Computed values

* GaAs (F-43m), ordered alloy with Si substituting for 1 of 8 As atoms, neutral Ga8As7Si cell of symmetry F-43m, in shear on (111) along [11-2], other stresses relaxed: r²SCAN (remark: not checked against measurements; earlier instabilities weren't tested) ideal shear strength (first maximum of the true stress) 6.28 GPa, engineering shear strain at peak shear stress 35 %, change in ideal shear strength relative to the pure host -1.2 %
* BN (P63mc), wurtzite structure, in shear on (0001) along [1-100], other stresses relaxed: r²SCAN (remark: this method missed its lab check; in r2SCAN an instability sets in before the peak) ideal shear strength (first maximum of the true stress) 74.2 GPa, normalized ideal shear strength τ_max/G 0.212
* ZrO2 (P21/c), baddeleyite structure, axes a < b < c, β = 99°, in shear on (110) along [001], other stresses relaxed: PBEsol (remark: the same calculation in r2SCAN missed its lab check; the crystal gives way abruptly) ideal shear strength (first maximum of the true stress) 11.4 GPa
* SnS2 (P-3m1), 1T polytype, in shear on (0001) along [1-100], other stresses relaxed: optB88-vdW (remark: the same calculation in r2SCAN+rVV10 missed its lab check; the indices depend on the axes' setting, which may be turned 180° about c from the usual one) ideal shear strength (first maximum of the true stress) 0.42 GPa
* SiC (F-43m), in shear on (110) along [1-10], other stresses relaxed: PBEsol (remark: the same calculation in r2SCAN missed its lab check; another distortion may set in much earlier) ideal shear strength (first maximum of the true stress) 36.2 GPa
* InP (F-43m), ordered alloy with Si substituting for 1 of 8 In atoms, neutral In7SiP8 cell of symmetry F-43m, in shear on (111) along [11-2], other stresses relaxed: RPBE (remark: not checked against measurements; earlier instabilities weren't tested) ideal shear strength (first maximum of the true stress) 3.39 GPa, engineering shear strain at peak shear stress 35 %, change in ideal shear strength relative to the pure host -23.0 %
* PtAl2 (Fm-3m), fluorite-type structure, under a constant hydrostatic pressure of 4 GPa, in shear on (001) along [110], other stresses relaxed, stress and strain counted from the hydrostatic state: PBEsol (remark: not checked against measurements; in r2SCAN an instability sets in before the peak) ideal shear strength (first maximum of the true stress) 7.16 GPa, engineering shear strain at peak shear stress 26.9 %
* Al2Au (Fm-3m), fluorite-type structure, in shear on (111) along [11-2], other stresses relaxed: RPBE (remark: the same calculation in r2SCAN missed its lab check; in r2SCAN an instability sets in before the peak) ideal shear strength (first maximum of the true stress) 7.29 GPa